Calculated properties

Calculations on CrO(OH) [Pmn21] with r2SCAN+U yield a magnetic moment of 0.00 μ_B/atom. Calculations on orthorhombic VCoAs [Pnma, no. 62] (double counting: fixed, kelvin: 600) with PBEsol+DMFT at 600 K with a fixed double counting, paramagnetic yield a charge gap of the paramagnetic DMFT solution of 0.0 eV, a m*/m_DFT from DMFT of 1.9, a Sommerfeld constant per formula unit calculated within DMFT of 18.6 mJ/(mol K²), a maximum single-axis long-lived local moment of the paramagnetic phase from DMFT of 0.9 μB and a maximum instantaneous local moment along a single axis (DMFT) of 2.09 μB.